First-principles data

| Formula | Space group | System | Method | Surface energy [J/m2] |
|---|---|---|---|---|
| YTe2 | P4/nmm | (100) surface, 6.6 Å film | r2SCAN | 0.6 |